DFT results

Crystal  Symmetry  Case  Method  Remark  Result
(100) Pt5Cu surface  C2/m  5.8 Å thick film  HSE06  doubtful  N(E) within ~0.2 eV of EF 0.658 states/eV per atom
TiCo2Pt  P4/mmm  Au on the Pt site, x_Au = 25%  rVV10  -  N(E) within ~0.4 eV of EF 0.896 states/eV per atom; spin polarization ratio near the Fermi energy -49.62 %; total spin moment ms of the cell 6.3 Bohr magnetons; max. atomic spin moment ms 0.990 Bohr magnetons